Calculated properties

Compound & Symmetry & Method & Remark & Enthalpy of mixing ΔH_mix from the C2/m end members CuNiO2 and AgNiO2 [meV/atom] \\
\hline
monoclinic Cu2AgNi3O6 & C2/m, no. 12 & DFT (LDA) & doubtful: it includes the strain energy of another functional's geometry & 41.97 \\